Simulation summary

[PBEsol] delta-AuSn: logarithmic mean energy of the phonons that couple = 6.8 meV, London penetration depth without defects = 33 nm, coherence length without defects = 2466 nm, product of λ and the phonons' mean square energy = 40 meV²
[PBEsol] CuAl2-type Zr2Rh: logarithmic mean energy of the phonons that couple = 10.1 meV, London penetration depth without defects = 85 nm, coherence length without defects = 7 nm, spread of the superconducting gap over the Fermi surface = 30 %, product of λ and the phonons' mean square energy = 270 meV²
[PBEsol] LuScS2 [Pmmn]: logarithmic mean energy of the phonons that couple = 14.1 meV, London penetration depth without defects = 40 nm, coherence length without defects = 110 nm, spread of the superconducting gap over the Fermi surface = 61 %, product of λ and the phonons' mean square energy = 264 meV²
[PBEsol] KZn2As2 [I4/mmm]: logarithmic mean energy of the phonons that couple = 8.0 meV, product of λ and the phonons' mean square energy = 58 meV²
[PBEsol] SrRu2B2 [I4/mmm]: logarithmic mean energy of the phonons that couple = 21.1 meV, London penetration depth without defects = 92 nm, coherence length without defects = 2060 nm, product of λ and the phonons' mean square energy = 349 meV²
[PBEsol] LiZrSiAs [P4/nmm]: logarithmic mean energy of the phonons that couple = 26.5 meV, product of λ and the phonons' mean square energy = 183 meV²
[PBEsol] Re3Tc [Pm-3m]: logarithmic mean energy of the phonons that couple = 16.1 meV, London penetration depth without defects = 29 nm, coherence length without defects = 48 nm, spread of the superconducting gap over the Fermi surface = 55 %, product of λ and the phonons' mean square energy = 284 meV²
[PBEsol] rocksalt ScSe: logarithmic mean energy of the phonons that couple = 12.2 meV, London penetration depth without defects = 45 nm, coherence length without defects = 59 nm, spread of the superconducting gap over the Fermi surface = 66 %, product of λ and the phonons' mean square energy = 211 meV²
[PBEsol] PdPt4Cd4 [I4/mmm]: logarithmic mean energy of the phonons that couple = 11.2 meV, product of λ and the phonons' mean square energy = 28 meV²
[PBEsol] Nb2W [Cmme]: logarithmic mean energy of the phonons that couple = 15.4 meV, London penetration depth without defects = 36 nm, coherence length without defects = 63 nm, spread of the superconducting gap over the Fermi surface = 57 %, product of λ and the phonons' mean square energy = 287 meV²
[PBEsol] Ba2AlSi3 [P-6m2]: logarithmic mean energy of the phonons that couple = 12.7 meV, London penetration depth without defects = 69 nm, coherence length without defects = 58 nm, spread of the superconducting gap over the Fermi surface = 75 %, product of λ and the phonons' mean square energy = 280 meV²
[PBEsol] Cu2As [P4/nmm]: logarithmic mean energy of the phonons that couple = 10.9 meV, London penetration depth without defects = 37 nm, coherence length without defects = 2487 nm, product of λ and the phonons' mean square energy = 87 meV², thermodynamic critical field at 0 K = 3 mT
[r2SCAN] LiAl3 [I4/mmm]: logarithmic mean energy of the phonons that couple = 24.5 meV, London penetration depth without defects in r2SCAN = 30 nm, coherence length without defects in r2SCAN = 557 nm, spread of the superconducting gap over the Fermi surface in r2SCAN = 39 %, product of λ and the phonons' mean square energy in r2SCAN = 401 meV²
[PBEsol] NaLi4 [R-3m]: logarithmic mean energy of the phonons that couple = 18.8 meV, product of λ and the phonons' mean square energy = 168 meV²
[PBEsol] MgRhSb [F-43m]: logarithmic mean energy of the phonons that couple = 12.3 meV, London penetration depth without defects = 36 nm, coherence length without defects = 1138 nm, product of λ and the phonons' mean square energy = 112 meV²
[PBEsol] SrAu2Si2 [I4/mmm]: logarithmic mean energy of the phonons that couple = 12.6 meV, London penetration depth without defects = 42 nm, coherence length without defects = 2668 nm, product of λ and the phonons' mean square energy = 187 meV²
[PBEsol] SrNiSb [I41md]: logarithmic mean energy of the phonons that couple = 11.9 meV, product of λ and the phonons' mean square energy = 55 meV²
[PBEsol] NaAcRh4 [F-43m]: logarithmic mean energy of the phonons that couple = 7.4 meV, London penetration depth without defects = 96 nm, coherence length without defects = 3 nm, spread of the superconducting gap over the Fermi surface = 14 %, product of λ and the phonons' mean square energy = 261 meV²
[PBEsol] ZrBe2 [P63/mmc]: logarithmic mean energy of the phonons that couple = 26.2 meV, product of λ and the phonons' mean square energy = 389 meV²
[PBEsol] CsCl-type LuCd [Pm-3m]: logarithmic mean energy of the phonons that couple = 9.7 meV, product of λ and the phonons' mean square energy = 40 meV²
[PBEsol] AcOsN3 [Pm-3m]: logarithmic mean energy of the phonons that couple = 19.1 meV, London penetration depth without defects = 42 nm, coherence length without defects = 161 nm, spread of the superconducting gap over the Fermi surface = 31 %, product of λ and the phonons' mean square energy = 794 meV²
[PBEsol] GeP3 [R-3m]: logarithmic mean energy of the phonons that couple = 20.5 meV, London penetration depth without defects = 56 nm, coherence length without defects = 2029 nm, product of λ and the phonons' mean square energy = 291 meV²
[PBEsol] LiZr3P4 [I4/mmm]: logarithmic mean energy of the phonons that couple = 22.5 meV, London penetration depth without defects = 56 nm, coherence length without defects = 5190 nm, product of λ and the phonons' mean square energy = 266 meV²
[PBEsol] La5AcIn2 [I4/mmm]: logarithmic mean energy of the phonons that couple = 7.0 meV, London penetration depth without defects = 78 nm, coherence length without defects = 16 nm, spread of the superconducting gap over the Fermi surface = 23 %, product of λ and the phonons' mean square energy = 94 meV², depairing current density without defects = 102 MA/cm²
[PBEsol] Hf2Ni [I4/mcm]: logarithmic mean energy of the phonons that couple = 9.7 meV, London penetration depth without defects = 107 nm, coherence length without defects = 106 nm, spread of the superconducting gap over the Fermi surface = 60 %, product of λ and the phonons' mean square energy = 98 meV²
[PBEsol] La3Th2 [R-3m]: logarithmic mean energy of the phonons that couple = 7.5 meV, London penetration depth without defects = 61 nm, coherence length without defects = 24 nm, spread of the superconducting gap over the Fermi surface = 24 %, product of λ and the phonons' mean square energy = 90 meV²
[PBEsol] Ca2Pd [Fm-3m]: logarithmic mean energy of the phonons that couple = 9.5 meV, product of λ and the phonons' mean square energy = 21 meV²
[PBEsol] RaPdTl [P-62m]: logarithmic mean energy of the phonons that couple = 6.1 meV, London penetration depth without defects = 72 nm, coherence length without defects = 320 nm, spread of the superconducting gap over the Fermi surface = 20 %, product of λ and the phonons' mean square energy = 31 meV²
[PBEsol] Ni2PtIn5 [R-3m]: logarithmic mean energy of the phonons that couple = 11.7 meV, product of λ and the phonons' mean square energy = 49 meV²
[PBEsol] ThRhSi [P63/mmc]: logarithmic mean energy of the phonons that couple = 6.7 meV, London penetration depth without defects = 81 nm, coherence length without defects = 10 nm, spread of the superconducting gap over the Fermi surface = 50 %, product of λ and the phonons' mean square energy = 235 meV²
[PBEsol] W2MoTc [Fm-3m]: logarithmic mean energy of the phonons that couple = 17.8 meV, London penetration depth without defects = 41 nm, coherence length without defects = 44 nm, spread of the superconducting gap over the Fermi surface = 46 %, product of λ and the phonons' mean square energy = 324 meV²
[PBEsol] WP [I41md]: logarithmic mean energy of the phonons that couple = 19.1 meV, London penetration depth without defects = 49 nm, coherence length without defects = 116 nm, spread of the superconducting gap over the Fermi surface = 90 %, product of λ and the phonons' mean square energy = 425 meV²